Calculated properties

| crystal | symmetry | functional | remark | formation energy from the elements [eV atom⁻¹] | observed |
|---|---|---|---|---|---|
| Se5SnZn4 | I-4m2, no. 119 | HSE06 hybrid DFT | - | -0.7 | - |
| CoLi4 | I4/m, no. 87 | AM05 | doubtful: it includes the strain energy of another functional's geometry | 0.3 | - |
| AlGaNbTi | Pmmm, no. 47 | vdW-DF3-opt2 | - | -0.4 | - |
| Cu6ScY | P4/mmm, no. 123 | DFT (PBEsol) | - | -0.1 | - |
| O5Sc2Sr2 | C2/m, no. 12 | r2SCAN meta-GGA | - | -3.4 | - |
| GeIr2SnTe8 | P-1, no. 2 | r2SCAN meta-GGA | - | -0.2 | - |
| AgInPbS3 | Cm, no. 8 | SCAN+rVV10 | - | -0.5 | - |
| GeLuTe3 | P-31m, no. 162 | rVV10 | - | -0.7 | - |
| Ag2BaGa | R-3m, no. 166 | r2SCAN meta-GGA | - | -0.3 | - |
| BrCClN2Sr2 | Cm, no. 8 | rSCAN | doubtful: it includes the strain energy of another functional's geometry | -1.8 | - |
| RuSi (ruthenium monosilicide) | Immm, no. 71 | MACE-MPA-0 (machine-learned potential) | - | -0.5 | RuSi (phase not stated): formation enthalpy -67 kJ/mol (298 K) |
| O6Os2Sr | P-31m, no. 162 | r2SCAN meta-GGA | - | -1.6 | - |
| Al5As4N | Imm2, no. 44 | HSE06 hybrid DFT | - | -0.6 | - |
| Li2InGaTe4 | I-4 | r²SCAN+D3(BJ)-ATM | - | -0.7 | - |
| double perovskite Ba2ScNbO6 | Fm-3m | HSE06 hybrid DFT | - | -3.3 | - |
| InLiMn2Sn2 | Imma, no. 74 | MACE-MPA-0 (machine-learned potential) | - | 0.0 | - |
| SSc2Se | P63/mmc, no. 194 | DFT (PBEsol) | - | -1.9 | - |
| Al2GaIn3Sb6 | P31m, no. 157 | PET-MAD-S 1.6 (machine-learned potential) | - | -0.2 | - |
| Sc4Te3 | R-3m | r²SCAN+rVV10 | - | -1.1 | - |
| MgGa2SnN4 | I-42m | DFT-LDA | doubtful: it includes the strain energy of another functional's geometry | -0.6 | - |
| In2Ru3Ta | P4/mmm, no. 123 | r2SCAN meta-GGA | - | -0.3 | - |
| KS2Sb | C2/c, no. 15 | DFT (PBEsol) | - | -0.8 | - |
| LiSe2Ta | P-6m2, no. 187 | DFT (PBEsol) | - | -1.0 | - |
| Mg4O8SiSn | F-43m, no. 216 | optB86b-vdW | - | -2.7 | - |